According to r2SCAN, Sr2MnFeSn2 (P4/nmm) has a net moment of 0.0 μB/atom.